Simulation summary

compound & system & method & remark & energy of the transition state relative to the neutral dangling bond alone, H2 in the gas and an electron at the conduction edge of GaAs [eV] \\
\hline
As dangling bond backed by two Ga and one As, near the Al$_2$O$_3$/As-terminated GaAs(001) interface & 1.2 Å into the GaAs from interface 1, the upper As-terminated (001) face of GaAs against Al2O3, total charge -1, reaction: As-H + H in a bond of the channel → bare As + H2 & hybrid DFT (HSE06) & one path at one site in one model; the bonds that change differ from those named; more than one step, with one saddle converged; not checked against measurements & 0.17 \\